DFT results

crystal; space group; theory; result
BeCdSn2As4; I-42m; r²SCAN+rVV10; "percent change in lattice parameter a per 1% change in volume 0.32; percentage lattice strain Δc/c at 1% volume dilatation 0.36"
TiSi; Cmcm, orthorhombic; DFT (r2SCAN); "percent change in lattice parameter a per 1% change in volume 0.44; percentage b-axis strain at 1% volumetric strain 0.29; percentage lattice strain Δc/c at 1% volume dilatation 0.27"